Calculated properties

| compound | symmetry | case | theory | remark | result |
|---|---|---|---|---|---|
| Al2GaN3 | Imm2 | - | AM05 | doubtful: it includes the strain energy of another functional's geometry | energy of formation -1.05 eV per atom |
| SSe5Zn6 | P3m1 | - | PBEsol | - | hole mass (harmonic mean over directions) 0.288 m_e; shear modulus (Hill average) 28.93 GPa; Young's modulus (Hill average) 75.80 GPa; elastic constant C11 107.3 GPa; elastic constant C12 50.60 GPa |
| Al3AsP2 | I-4m2 | - | PBEsol | - | hole mass (harmonic mean over directions) 0.304 m_e; shear modulus (Hill average) 43.31 GPa; Young's modulus (Hill average) 110.5 GPa; elastic constant C11 148.5 GPa; elastic constant C12 35.29 GPa |
| La2O6SnSr | R-3 | under uniaxial strain of -4.5% in the [11-20] direction | DD-RSH-CAM | - | calculated band gap 6.73 eV |